diamond cubic silicon (space group #227), complex of substitutional germanium and substitutional platinum (GeSi–PtSi), total spin moment of 0 μB in the +2 charge state and 1 μB in the +1 charge state | HISS (remark: the pair isn't bound at some charges; from an extrapolated curve; such barriers missed their lab check, and real ones can be far lower) | classical capture barrier from the configuration-coordinate curves (electron capture at charge +2): 2.04 eV
β-gallium(III) oxide, complex of a hafnium substitutional on gallium and a gallium monovacancy (HfGa–VGa), Ga sites: CN = 4 to O, d_avg = 1.84 Å, and CN = 4 to O, d_avg = 1.84 Å, M = 1 μB (q = -1), 0 μB (q = -2), metastable at q = -1 | DFT-r2SCAN (remark: it has rearranged away from the named sites; one charge is never the lowest (negative U); the host also self-traps holes; from an extrapolated curve; such barriers missed their lab check, and real ones can be far lower) | classical capture barrier from the configuration-coordinate curves (hole capture at charge -2): 0.01 eV | Marcus capture barrier (hole capture at charge -2): 0.01 eV
rutile titanium dioxide, aluminum substitutional on titanium (AlTi), total spin moment of 2 μB in the +1 charge state and 1 μB in the 0 charge state | HISS (remark: depends on the cell's size; the host also self-traps holes; from an extrapolated curve; such barriers missed their lab check, and real ones can be far lower) | classical capture barrier from the configuration-coordinate curves (hole capture at charge 0): 0.09 eV | Marcus capture barrier (hole capture at charge 0): 0.08 eV
HfZrO4 (space group Pc), interstitial O, net spin 0 μB at charge +2 and 1 μB at charge +1, in a metastable form at charge +2 | DFT-HSE06 (remark: one charge is never the lowest (negative U); one vibration describes it poorly; the host also self-traps holes; such barriers missed their lab check, and real ones can be far lower) | classical capture barrier from the configuration-coordinate curves (hole capture at charge +1): 0.52 eV
monoclinic hafnia, complex of a lutetium substitutional on hafnium and a lutetium substitutional on hafnium (LuHf–LuHf), total spin moment of 1 μB in the +1 charge state and 0 μB in the 0 charge state | HISS (remark: the host also self-traps holes; from an extrapolated curve; such barriers missed their lab check, and real ones can be far lower) | classical capture barrier from the configuration-coordinate curves (hole capture at charge 0): 0.03 eV | Marcus capture barrier (hole capture at charge 0): 0.03 eV
bixbyite indium(III) oxide (space group #206), complex of hydrogen at an interstitial site and interstitial oxygen (H_{i}–O_{i}), total spin moment of 1 μB in the 0 charge state and 0 μB in the -1 charge state | DFT-HSE06 (remark: one charge is never the lowest (negative U); the host also self-traps holes; from an extrapolated curve; such barriers missed their lab check, and real ones can be far lower) | classical capture barrier from the configuration-coordinate curves (hole capture at charge -1): 0.09 eV
4H-silicon carbide, complex of a sulfur substitutional on carbon and hydrogen at an interstitial site (S_{C}–H_{i}), quasi-cubic C site, spin moment 0 μB in charge state +3 and 1 μB in charge state +2 | DFT-r2SCAN (remark: a lower electronic state was found; it has rearranged away from the named sites; one charge is never the lowest (negative U); the pair isn't bound at some charges; one vibration describes it poorly; from an extrapolated curve; such barriers missed their lab check, and real ones can be far lower) | classical capture barrier from the configuration-coordinate curves (electron capture at charge +3): 0.07 eV | Marcus capture barrier (electron capture at charge +3): 0.00 eV | Marcus capture barrier (hole capture at charge +2): 0.06 eV